Computed values

Within r2SCAN meta-GGA, YCuSn3 (Pbcm) is found to have a closest Cu–Sn contact distance of 2.67 angstrom, a nearest-neighbour Sn–Sn distance of 3.02 angstrom and a closest Y–Sn contact distance of 3.12 angstrom.

BaAs3 (P2_1/c) was studied in r2SCAN+rVV10, where its nearest-neighbour As–As distance equals 2.42 angstrom and its closest Ba–As contact distance equals 3.38 angstrom.

Within r2SCAN meta-GGA, BaRhZn3 (Imma) is found to have a closest Rh–Zn contact distance of 2.44 angstrom and a closest Ba–Zn contact distance of 3.46 angstrom.

Within r2SCAN meta-GGA, Ag2ZnAlS4 (I-4) is found to have a closest Al–S contact distance of 2.26 angstrom, a closest Zn–S contact distance of 2.33 angstrom and a closest Ag–S contact distance of 2.51 angstrom.

PbGd2O2 (I4/mmm) was studied in r2SCAN meta-GGA, where its closest Gd–O contact distance equals 2.25 angstrom and its closest Pb–Gd contact distance equals 3.65 angstrom.

Mg4Pt7Si6 (Im-3m) was studied in r2SCAN meta-GGA, where its closest Pt–Si contact distance equals 2.48 angstrom and its closest Mg–Pt contact distance equals 2.84 angstrom.

Within r2SCAN+rVV10, C26H36CoN2O14 (P-1) is found to have a closest H–O contact distance of 0.97 angstrom, a closest H–C contact distance of 1.08 angstrom, a closest C–O contact distance of 1.26 angstrom, a closest N–C contact distance of 1.34 angstrom, a nearest-neighbour C–C distance of 1.38 angstrom and a closest Co–O contact distance of 2.04 angstrom.

MgTi4Pt5 (P4/mmm) was studied in r2SCAN meta-GGA, where its closest Ti–Pt contact distance equals 2.73 angstrom and its closest Mg–Pt contact distance equals 2.77 angstrom.

CoRh5Al6 (Immm) was studied in r2SCAN meta-GGA, where its closest Co–Al contact distance equals 2.53 angstrom and its closest Rh–Al contact distance equals 2.55 angstrom.

Within r2SCAN+U, TlV(SO4)2 (P-3) is found to have a closest S–O contact distance of 1.45 angstrom, a closest V–O contact distance of 2.00 angstrom and a closest Tl–O contact distance of 2.98 angstrom.

Within r2SCAN+U+rVV10, FrNaFe2Cl8 (C2/m) is found to have a closest Fe–Cl contact distance of 2.19 angstrom, a closest Na–Cl contact distance of 2.72 angstrom and a closest Fr–Cl contact distance of 3.52 angstrom.

Within r2SCAN meta-GGA, La2Pt3Zn (Fmmm) is found to have a closest Pt–Zn contact distance of 2.48 angstrom and a closest La–Pt contact distance of 3.08 angstrom.

RbAgZnTe2 (Cmme) was studied in r2SCAN+rVV10, where its closest Ag–Te contact distance equals 2.63 angstrom, its closest Zn–Te contact distance equals 2.69 angstrom and its closest Rb–Te contact distance equals 3.75 angstrom.

V5AlC2 (Immm) was studied in r2SCAN meta-GGA, where its closest V–C contact distance equals 2.08 angstrom and its closest V–Al contact distance equals 2.67 angstrom.

Within r2SCAN meta-GGA, Ni4ZnB (Immm) is found to have a nearest-neighbour B–B distance of 1.72 angstrom, a closest Ni–B contact distance of 1.93 angstrom and a closest Ni–Zn contact distance of 2.45 angstrom.

Within r2SCAN meta-GGA, Er2CdGe2 (P4/mbm) is found to have a nearest-neighbour Ge–Ge distance of 2.49 angstrom, a closest Cd–Ge contact distance of 2.87 angstrom and a closest Er–Ge contact distance of 2.91 angstrom.